Calculated properties

formula & system & functional & remark & relative energy of the final state (zero = neutral passivated site alone + H$_2$ gas) [eV] \\
\hline
Si2N• center near the Si$_3$N$_4$/Si(001) interface & 3.0 Å into the amorphous Si3N4 from interface 1, total charge 0, reaction: N-H + H′2 → N-H′ + HH′ & DFT-HSE06 & one path at one site in one model; the products have a lower arrangement; not checked against measurements & 0.77 \\